Simulation summary

Within r²SCAN+rVV10, Si0.52Al0.2Na0.16B0.12O1.6 glass (remark: a learned potential made the glass) is found to have an electronic dielectric constant of 2.18 and a static dielectric constant of 5.17.
Ta0.77La0.12Al0.11O2.27 glass was studied in r²SCAN+rVV10 (remark: a learned potential made the glass), where its harmonic heat capacity (100 K) equals 0.134 J/(g K), its harmonic heat capacity (150 K) equals 0.195 J/(g K), its harmonic heat capacity (200 K) equals 0.243 J/(g K), its harmonic heat capacity (250 K) equals 0.280 J/(g K), its harmonic heat capacity (300 K) equals 0.308 J/(g K) and its harmonic heat capacity (400 K) equals 0.345 J/(g K).
Si0.51Ca0.49O1.51 glass was studied in r²SCAN+rVV10 (remark: a learned potential made the glass), where its Cahill-Pohl minimum thermal conductivity at 300 K equals 1.0 W/(m K), its Cahill-Pohl minimum thermal conductivity at high temperature equals 1.2 W/(m K), its longitudinal speed of sound equals 5.87 km/s and its transverse speed of sound equals 3.12 km/s.
B16Fe74Mo10 glass was studied in DFT (r2SCAN) (remark: a learned potential made the glass; this method failed its lab check), where its vibrational thermal conductivity at 300 K equals 0.88 W/(m K).
amorphous Zr72Ti18N10 was studied in DFT (r2SCAN) (remark: a learned potential made the glass; some cells are partly ordered; this method failed its lab check), where its total thermal conductivity (100 K) equals 1.83 W/(m K), its total thermal conductivity (150 K) equals 2.58 W/(m K), its total thermal conductivity (200 K) equals 3.30 W/(m K), its total thermal conductivity (250 K) equals 4.02 W/(m K), its total thermal conductivity (400 K) equals 6.15 W/(m K) and its total thermal conductivity (500 K) equals 7.60 W/(m K).
amorphous Sb22Ge21As19Se38 was studied in r²SCAN+rVV10 (remark: a learned potential made the glass), where its mean Born charge (As) equals -0.40 e, its mean Born charge (Ge) equals 2.11 e, its mean Born charge (Sb) equals 1.75 e and its mean Born charge (Se) equals -2.03 e.
Within DFT (r2SCAN), Ta0.5Y0.5 glass (remark: a learned potential made the glass) is found to have a harmonic heat capacity (500 K) of 0.183 J/(g K) and a harmonic heat capacity (600 K) of 0.184 J/(g K).
Si0.78La0.22OxNy glass (N/(N+O) = 0.16) was studied in r²SCAN+rVV10 (remark: a learned potential made the glass), where its density equals 3.51 g/cm³.
Ge28Se16Te56 glass was studied in r²SCAN+rVV10 (remark: a learned potential made the glass), where its density equals 5.125 g/cm³, its Young's modulus equals 19.627 GPa, its mean coordination equals 2.637, its mean bond length equals 2.613 Å and its formation energy equals 0.003 eV/atom.
Within r²SCAN+rVV10, Ta0.33W0.31Ba0.19Ti0.17O2.285 glass (remark: a learned potential made the glass; this method failed its lab check; its conductivities tend to be low) is found to have a Allen-Feldman thermal conductivity at 300 K of 0.476 W/(m K) and a thermal diffusivity at 300 K of 0.245 mm²/s.
Within r²SCAN+rVV10, Zr0.7La0.3OxNy glass (N/(N+O) = 0.2) (remark: a learned potential made the glass) is found to have a mean Born charge (La) of 4.31 e, a mean Born charge (N) of -3.28 e, a mean Born charge (O) of -2.70 e and a mean Born charge (Zr) of 4.91 e.
amorphous La58Zr42 oxide was studied in DFT (r2SCAN) (remark: a learned potential made the glass), where its static dielectric constant equals 24.653.
Zn0.46In0.26Sn0.15Ga0.13O1.345 glass was studied in r²SCAN+rVV10 (remark: a learned potential made the glass; this method failed its lab check; its conductivities tend to be low), where its Allen-Feldman thermal conductivity (100 K) equals 0.466 W/(m K), its Allen-Feldman thermal conductivity (150 K) equals 0.612 W/(m K), its Allen-Feldman thermal conductivity (200 K) equals 0.711 W/(m K), its Allen-Feldman thermal conductivity (250 K) equals 0.778 W/(m K), its Allen-Feldman thermal conductivity (400 K) equals 0.880 W/(m K) and its Allen-Feldman thermal conductivity (500 K) equals 0.910 W/(m K).
Within r²SCAN+rVV10, C0.65H0.22Si0.13 glass (mass density 2.106 g cm⁻³) (remark: a learned potential made the glass; this method failed its lab check; its conductivities tend to be low) is found to have a Allen-Feldman thermal conductivity (600 K) of 1.34 W/(m K).
Hf0.61Y0.31Si0.08OxNy glass (N/(N+O) = 0.08) was studied in r²SCAN with HSE06's shift (remark: a learned potential made the glass), where its calculated Tauc gap equals 4.629 eV and its refractive index at 633 nm equals 2.057.
Within DFT (r2SCAN), Fe0.7Hf0.2W0.1 glass (remark: a learned potential made the glass; some cells are partly ordered; this method failed its lab check) is found to have a vibrational thermal conductivity at 300 K of 0.51 W/(m K).